Task: estimate the DFT-r2SCAN result for LaSc$_3$Fe in #221.
Answer: Fe 3d orbital occupancy per atom 7.1 and mean energy of the filled iron 3d states measured from the Fermi level -1.62 eV

Task: estimate the r²SCAN+U result for Ca$_3$Mn$_2$Ir$_2$O$_{12}$ in #1.
Answer: single-crystal elastic constant C45 5.3 GPa, single-crystal elastic constant C46 -5.0 GPa and single-crystal elastic constant C56 -2.9 GPa